{"formula": "amorphous SiO2 with 4.1 OH per nm²", "case": "band of the Hf-O stretch of OH bonded to Hf (the lower in wavenumber of 2 such; one mode per cell) at the reacting site before the step O-H* + O-Hf(OH)3* → (O)2Hf(OH)2* + H2O (earlier: HfCl4 binds at O-H and loses Cl as HCl, then H2O replaces the grafted group's Cl with OH, releasing HCl (three times)), 1.5 nm² cell", "xc": "r2SCAN+rVV10", "remark": "one small patch, and a learned potential made the glass", "average bond length for the stretching mode [angstrom]": 2.003, "Cartesian interatomic force constant along the bond [eV/Å²]": 16.8}